Calculated properties

With DFT-r2SCAN, we obtain for an O atom (bonded to 3 In; to 3 In and 1 Zn without the defect; 3.04 Å from the defect) at interstitial H (charge -1; as a hydroxyl; nearest metals In at 2.6 Å, In at 2.6 Å, In at 3.2 Å, Ga at 3.3 Å and Zn at 3.7 Å) in amorphous In-Ga-Zn oxide (In:Ga:Zn = 3:1:1) (remark: not checked against measurements; a learned potential made the glass; metals trap two of the electrons, and in HSE06 such forms are almost never as stable as charge +1; without the cell's charged background, about 0.2 eV higher per unit of positive charge; with the core hole its sign may differ) an initial-state O 1s binding-energy shift (relative to its element's mean in the defect-free film) of -0.44 eV and an initial-state O 1s binding-energy shift (relative to the same atom without the defect) of -0.81 eV.
Calculations on the reaction Hf(NEtMe)4 → Hf(NEtMe)3* + NEtMe* (with further changes of bonds; Hf(NEtMe)4 = tetrakis(ethylmethylamido)hafnium) on Cu2O(100) with 5.6 bridging OH per nm² (a model of copper's native oxide) (1.43 nm² cell, gas at 10 Pa) with transition-state theory on optB88-vdW//r2SCAN+rVV10 (remark: r2SCAN+rVV10 missed its lab check on sticking probabilities; a higher saddle may lie on the way; an unconfirmed saddle; from a constrained structure, not a true saddle; other bonds change too; the product can fall back, so it assumes a further step that takes 1 s; with estimated vibrations) yield a log10 of the net rate per site in s⁻¹, ignoring competing reactions (150 °C) of 4.1, a log10 of the net rate per site in s⁻¹, ignoring competing reactions (250 °C) of 3.4, a log10 of the net rate per site in s⁻¹, ignoring competing reactions (350 °C) of 1.6 and a log10 of the net rate per site in s⁻¹, ignoring competing reactions (450 °C) of -1.0.